Computed values

Mg₃HfRh₄(1 1 2) surface [No. 123] by DFT (r2SCAN) -> work function 4.20 eV
CuAl2-type Ta2Ni [I4/mcm], (211) surface, no spin by DFT (r2SCAN) -> work function 4.45 eV
Ti₆O₂N(10-10) surface [No. 162] by DFT (r2SCAN) -> work function 3.23 eV
Ba3LaO4 [C2/m], (001) surface by DFT (r2SCAN) -> work function 2.56 eV
HfZr₄N₄(3 1 0) surface [No. 87] by r2SCAN+rVV10 -> work function 2.76 eV
Ho₃AlN(2 1 1) surface [No. 221] by DFT (r2SCAN) -> work function 2.94 eV
HfBi₂(0001) surface [No. 164] by r2SCAN+D4 -> work function 4.27 eV
OsVTe₃(1 0 0) surface [No. 11] by r2SCAN+rVV10 -> work function 4.37 eV
Heusler Pd2TiSn [Fm-3m], (331) surface by DFT (r2SCAN) -> work function 4.53 eV
YbSi₃(3 0 1) surface [No. 139] by DFT (r2SCAN) -> work function 3.77 eV
Eu₂VO₄(1 0 1) surface [No. 139] by DFT (r2SCAN) -> work function 2.57 eV
Cu₇Sb(1 0 0) surface [No. 11] by DFT (r2SCAN) -> work function 4.62 eV
LiRhAl₂(3 3 1) surface [No. 225] by r2SCAN+rVV10 -> work function 3.99 eV
Sc2RuAl3 [P63/mmc], (11-20) surface by DFT (r2SCAN) -> work function 3.94 eV
SrPtIn(1 0 0) surface [No. 62] by DFT (r2SCAN) -> work function 2.45 eV
ZrRuAs(20-21) surface [No. 189] by DFT (r2SCAN) -> work function 3.96 eV
Mg₄NiPb(0 1 3) surface [No. 71], treated as non-magnetic by DFT (r2SCAN) -> work function 3.48 eV
YAg2 [I4/mmm], (110) surface by r2SCAN+rVV10 -> work function 3.73 eV
ErPd₃Zn₂(0001) surface [No. 164] by DFT (r2SCAN) -> work function 4.57 eV
CsTi₂OSe₂(0 0 1) surface [No. 123] by DFT (r2SCAN) -> work function 1.24 eV
Cu₂SnTeS₂(0 1 0) surface [No. 36] by DFT (r2SCAN) -> work function 5.14 eV
TlHo₃Te₂(1 0 3) surface [No. 71] by r2SCAN+rVV10 -> work function 3.59 eV
Ta₃Ni₄(1 0 7) surface [No. 139], treated as non-magnetic by DFT (r2SCAN) -> work function 4.59 eV
HgCd2 [I4/mmm], (100) surface by r2SCAN+rVV10 -> work function 4.10 eV
Zr₃AgN(0 1 1) surface [No. 63] by DFT (r2SCAN) -> work function 3.59 eV
La2Al2Sn [Cmcm], (010) surface by DFT (r2SCAN) -> work function 2.15 eV
kappa-Hf₉Mo₄B(10-12) surface by DFT (r2SCAN) -> work function 3.86 eV
CaLaGe₃(1 3 1) surface [No. 63] by DFT (r2SCAN) -> work function 3.61 eV
Sc8N5 [R-3m], (0001) surface by DFT (r2SCAN) -> work function 4.30 eV
Ca2Pd2Ag [Immm], (011) surface by DFT (r2SCAN) -> work function 3.04 eV
MgAuGa [P-62m], (30-32) surface by r2SCAN+rVV10 -> work function 4.01 eV
ZrPtZn₅(1 1 3) surface [No. 123] by DFT (r2SCAN) -> work function 3.95 eV